ωB97X-D3(BJ) run on gaseous TaCl5(OH2)⁺, doublet, cation of: aquapentachlorotantalum finished: maximum Hirshfeld spin population ρs(Cl) = 0.53, Hirshfeld spin population on the aqua ligand = 0.0
ωB97X-D3(BJ) run on gaseous NiCl2(NHMe2)⁻, doublet, anion of: dichloro(dimethylamine)nickel finished: maximum Hirshfeld spin population ρs(Cl) = 0.02, Hirshfeld spin population on the dimethylamine ligand = 0.03
ωB97X-D3(BJ) run on gaseous TiCl3(OAc)⁺, doublet, cation of: (acetato)trichlorotitanium finished: maximum Hirshfeld spin population ρs(Cl) = 0.50, Hirshfeld spin population on the acetato ligand = 0.00
ωB97X-D3(BJ) run on gaseous MoCl4(OEt)⁻, triplet, anion of: tetrachloro(ethoxo)molybdenum finished: maximum Hirshfeld spin population ρs(Cl) = 0.10, integrated Hirshfeld spin density on the ethoxo ligand = 0.06